| Compound | System | Functional | Remark | Result |
|---|---|---|---|---|
| amorphous Al2O3 with 7.2 OH per nm² | reaction O-H* + Mo(PhEt)2 → O-Mo(PhEt)(PhEt·H)* (Mo(PhEt)2 = bis(ethylbenzene)molybdenum) at a full inhibitor layer of aniline (bound by aniline + OH* → C6H6N* + H2O; 4.5 per nm²), 1.11 nm² cell | r2SCAN+rVV10 | not checked against measurements; a structure isn't fully relaxed; a surface atom is drawn up, over an unknown barrier; crowded by its periodic images; from a constrained structure, not a true saddle; one patch of a glass that a learned potential made; the slab has a lower form | surface reaction barrier starting from the adsorbed state 9.57 eV |
| CaF2(111) | ligand transfer F* + Al(CH3)3 → CH3* + AlF(CH3)2, which hands CH3 to a top Ca atom (originally bonded to 7 F), 1.52 nm² cell | r2SCAN+rVV10 | this method missed its lab check on barriers; no saddle was found; the barrier may be largely the molecule's release from another site; the ligand ends on another atom | E(TS) − E(adsorbed state) 2.67 eV |